Calculated properties

| Compound | Symmetry | Case | Theory | O–Ti bond length at the defect [Å] |
|---|---|---|---|---|
| 2H-MoS2 | P6_3/mmc, No. 194 | Ti-O pair (Ti_Mo–O_S), 2H phase, experimental lattice parameters, -1 charge state, Cs symmetry | RPBE | 2.022 |